tetragonal ordered Mg2.5Zn0.5Pd2 in No. 123; r2SCAN; plasma frequency 6.46 eV; rms Fermi velocity 9.14 ×10⁵ m/s; resistivity times mean free path 11.3 ×10⁻¹⁶ Ω m²; lowest plasma frequency 5.79 eV; highest plasma frequency 6.77 eV; resistivity times mean free path along best axis 9.91 ×10⁻¹⁶ Ω m²
cubic Ir4ScY in No. 216; r2SCAN; plasma frequency 2.63 eV; rms Fermi velocity 2.75 ×10⁵ m/s; resistivity times mean free path 22.1 ×10⁻¹⁶ Ω m²